First-principles data

## (0001) face of ruthenium with 25% of its hcp hollows filled by oxygen in a 2×2 superstructure, surface Ru atom (bonded to O and 9 Ru, and to Ru of the adsorbate; 1.2 Å below the adsorbate-free surface's top heavy atom; one of 2 alike) beside reacted (benzene)(1,3-cyclohexadiene)ruthenium (split into C6H8Ru (on O and Ru) and C6H6 (with no bond to the surface)), 0.99 nm⁻² coverage
RPBE ΔSCF on r2SCAN+rVV10 geometries results
remark: its lab check passed, but had no case like this; other products may be lower
Ru 3d5/2 core-level binding energy relative to EF (calibrated against one experimental peak): 280.11 eV
ΔEB(Ru 3d5/2) relative to the substrate line: 0.12 eV